First-principles data

Formula  System  Method  Remark  Result
the aqueous cleavage of the In-O bond of In(OH)2(H2O)-OSi(OH)3 (a cluster model of a silicate of In) by water  3 further explicit waters, in pure water, hydrolysis  ωB97M-V/C-PCM//B3LYP-D4  this method missed its lab check; the metal has fewer neighbors than in many solids, so may react far more easily than its film; the metal may hold too few waters; ωB97M-V's barriers on metals are below measured ones; forms with a further bridge, which can be much lower, were left out  Gibbs energy barrier at 25 °C (largest rise from the reactants or any minimum reached first) 30.3 kJ/mol; log10 of the Eyring rate per bond in s⁻¹ (25 °C, in pure water) 7.5
oxidation of the Ge–Si bond in Ge(OSiH<sub>3</sub>)<sub>2</sub>(SiH<sub>3</sub>)-SiH<sub>3</sub> (a cluster model of native-oxide-covered SiGe) by aqueous H<sub>2</sub>O<sub>2</sub>  3 addl. explicit H2O, 1 M etchant, alt. path (not lowest found), stepwise oxidation  ωB97M-V/SMD//B3LYP-D4  this method missed its lab check; ωB97M-V's barriers for Ge and SiGe are far above those from measured etch rates  Gibbs energy barrier at 25 °C (largest rise from the reactants or any minimum reached first) 106.5 kJ/mol
Si-H cleavage by H2O(l) in SiH(SiH<sub>3</sub>)<sub>2</sub>-H (cluster model for Si)  in pure water, 4 extra waters treated explicitly, direct reaction without adduct formation, not the most favorable pathway found  r²SCAN-D4/SMD//B3LYP-D4  this method missed its lab check  Gibbs energy barrier at 25 °C (largest rise from the reactants or any minimum reached first) 113.3 kJ/mol
aqueous cleavage of the Si-N bond of SiH-NH at a corner of the cage Si4(NH)6, whose other corners bear H (a cluster model of silicon nitride) by acid hydrolysis with H3O⁺  1 M etchant, 3 more waters treated explicitly, associative channel  r²SCAN-D4/SMD//B3LYP-D4  this method missed its lab check; rough, as its top isn't a saddle; ωB97M-V's Si-N barriers are far below those from measured etch rates  Gibbs energy barrier at 25 °C (largest rise from the reactants or any minimum reached first) 11.1 kJ/mol; log10 of the Eyring rate per bond in s⁻¹ (25 °C, 1 mol/L of etchant) 10.8
aqueous-phase Si–Cl bond breaking by F⁻ attack on a Si(SiH<sub>3</sub>)<sub>3</sub>–Cl cluster representing silicon after halogen etching  no further explicit waters, etchant at 1 mol/L, direct path with no adduct  LC-ωPBE-D3(BJ)/SMD//B3LYP-D4  this method missed its lab check; rough, as its top isn't a saddle; with so few waters the separated reactants lie too high, so the etchant seems too reactive  Gibbs energy barrier at 25 °C (largest rise from the reactants or any minimum reached first) 25.2 kJ/mol; log10 of the Eyring rate per bond in s⁻¹ (25 °C, 1 mol/L of etchant) 8.4
reaction in which HF<sub>2</sub>⁻, accompanied by NH<sub>4</sub>⁺, splits the Si–N bond of the silicon nitride model fragment SiF<sub>3</sub>-N(SiH<sub>3</sub>)<sub>2</sub> in an aqueous medium  associative reaction path, 1 M etchant as a preformed complex, 3 added explicit waters  PBE0-D3(BJ)/SMD//B3LYP-D4  this method missed its lab check; rough, as its top isn't a saddle; ωB97M-V's Si-N barriers are far below those from measured etch rates  Gibbs energy barrier at 25 °C (largest rise from the reactants or any minimum reached first) 36.5 kJ/mol; log10 of the Eyring rate per bond in s⁻¹ (25 °C, 1 mol/L of preassociated etchant) 6.4
the aqueous cleavage of the Al-O bond of Al(OH)2(H2O)-OSi(OH)3 (a cluster model of a silicate of Al) by water  3 further explicit waters, in pure water, hydrolysis  ωB97M-V/C-PCM//B3LYP-D4  this method missed its lab check; the metal has fewer neighbors than in many solids, so may react far more easily than its film; the metal may hold too few waters; ωB97M-V's barriers on metals are below measured ones; forms with a further bridge, which can be much lower, were left out  Gibbs energy barrier at 25 °C (largest rise from the reactants or any minimum reached first) 40.8 kJ/mol; log10 of the Eyring rate per bond in s⁻¹ (25 °C, in pure water) 5.6
aqueous cleavage of the Si-H bond of Si(AsH2)(SiH3)(OH)-H (a cluster model of silicon with arsenic) by F⁻  with 3 extra explicit water molecules and 1 M etchant, via an associative route other than the lowest route identified  PBE0-D3(BJ)/SMD//B3LYP-D4  this method missed its lab check  Gibbs energy barrier at 25 °C (largest rise from the reactants or any minimum reached first) 83.8 kJ/mol
Si-Si bond cleavage in Si(SiH<sub>3</sub>)<sub>3</sub>-SiH<sub>3</sub> (a cluster model of silicon) by HF<sub>2</sub>⁻ in aqueous solution  with 3 extra explicit water molecules and 1 M etchant, via an associative route other than the lowest route identified  ωB97M-V/C-PCM//B3LYP-D4  this method missed its lab check  Gibbs energy barrier at 25 °C (largest rise from the reactants or any minimum reached first) 138.3 kJ/mol
aqueous Ge–H oxidation of germanium, modeled as a GeH(GeH<sub>3</sub>)<sub>2</sub>-H cluster, with H<sub>2</sub>O<sub>2</sub> as the oxidant  no further explicit waters, etchant at 1 mol/L, one-step oxidation  ωB97M-V/C-PCM//B3LYP-D4  this method missed its lab check; a closed shell was kept, though an open one is lower; B3LYP-D4 and ωB97M-V disagree, so the saddle may be misplaced; probably too high, as this functional overestimates saddles with a long O-O bond; ωB97M-V's barriers for Ge and SiGe are far above those from measured etch rates  Gibbs energy barrier at 25 °C (largest rise from the reactants or any minimum reached first) 171.0 kJ/mol; log10 of the Eyring rate per bond in s⁻¹ (25 °C, 1 mol/L of etchant) -17.2
Si(SiH<sub>3</sub>)<sub>2</sub>(OH)-SiH<sub>3</sub> + HO<sub>2</sub>⁻ reaction in water (Si–Si bond oxidation, silicon cluster model)  no further explicit waters, etchant at 1 mol/L, an alternative to the lowest path found, multistep oxidation  DLPNO-CCSD(T)/CBS//B3LYP-D4 plus ωB97M-V/SMD solvation  this method missed its lab check; rough, as a constrained structure stands in for a saddle; with so few waters the separated reactants lie too high, so the etchant seems too reactive  Gibbs energy barrier at 25 °C (largest rise from the reactants or any minimum reached first) 47.0 kJ/mol
silicon nitride wet-etch step in which aqueous H<sub>3</sub>O⁺ breaks the Si-N bond of the model cluster Si(OH)<sub>3</sub>-NH<sub>2</sub> by acid hydrolysis  1 M etchant, 2 more waters treated explicitly, associative channel  ωB97M-V/SMD//B3LYP-D4  this method missed its lab check; ωB97M-V's Si-N barriers are far below those from measured etch rates  Gibbs energy barrier at 25 °C (largest rise from the reactants or any minimum reached first) 32.2 kJ/mol; log10 of the Eyring rate per bond in s⁻¹ (25 °C, 1 mol/L of etchant) 7.2